DFT results

Within PET-MAD-S 1.6+D3(BJ) (machine-learned potential), the (100) surface of Cs2MgSnTe4 [I-42m] (13.6 Å film) is found to have a surface energy γ of 0.3 J/m^2.

The (110) surface of Ga2AsBi [I-42d] (10.6 Å film) was studied in SevenNet-l3i5 (machine-learned potential), where its surface energy γ equals 0.4 J/m^2.

Within PET-OMat-S (machine-learned potential), the (001) surface of HfCrP [Pnma] (3.7 Å film) is found to have a surface energy γ of 2.1 J/m^2.

The (100) surface of Sr4Sb2O [I4mm] (12.3 Å film) was studied in r2SCAN meta-GGA, where its surface energy γ equals 0.8 J/m^2.

Within vdW-DF-cx, the (110) surface plane of PtCuAl [F-43m] (film 8.2 angstroms in thickness) (remark: doubtful: it includes the strain energy of another functional's geometry) is found to have a surface energy γ of 1.5 J/m^2.

Within r2SCAN+D3(BJ)+SOC, the (0001) surface plane of Fr3As [P63/mmc] (film 5.7 angstroms in thickness) (remark: doubtful: it includes the strain energy of another functional's geometry) is found to have a surface energy γ of 0.2 J/m^2.

Within HSE06 hybrid DFT, the (10-10) surface of MoCo5 [P-62m] (3.8 Å film) (remark: doubtful: it includes the strain energy of another functional's geometry) is found to have a surface energy γ of 1.6 J/m^2.

Within rVV10+SOC, the (110) surface plane of CdSbSe2I [C2/m] (film 7.9 angstroms in thickness) (remark: doubtful: it includes the strain energy of another functional's geometry) is found to have a surface energy γ of 0.3 J/m^2.

The (100) surface of LaZnSi [I-4m2] (4.2 Å film) was studied in HISS+SOC (remark: doubtful: it includes the strain energy of another functional's geometry), where its surface energy γ equals 1.2 J/m^2.

The (10-10) surface plane of SrZn2 [P63/mmc] (film 10.0 angstroms in thickness) was studied in r2SCAN meta-GGA (remark: doubtful: it includes the strain energy of another functional's geometry), where its surface energy γ equals 0.5 J/m^2.

The (100) surface of Pb4CdS5 [Immm] (8.2 Å film) was studied in DFT-LDA (remark: doubtful: it includes the strain energy of another functional's geometry), where its surface energy γ equals 0.6 J/m^2.

Within r2SCAN meta-GGA, the (110) surface of Ta4Mo5 [I4/mmm] (6.8 Å film) is found to have a surface energy γ of 2.9 J/m^2.